DFT results

DD-PBE0 on HSE06 geometries predicts that a Fe$_\text{Zn}$ center in wurtzite zinc oxide (charge +1, spin 5/2, about C3v symmetry, nucleus: Zn with 4 O at 1.95 to 2.04 Å, 3.24 Å from the atom with the most spin, mean of 3 alike) (remark: the isotropic part lacks core polarization) has an isotropic ⁶⁷Zn hyperfine coupling a of 0.34 MHz and an axial ⁶⁷Zn hyperfine coupling b (A∥ = a + 2b) of 0.19 MHz.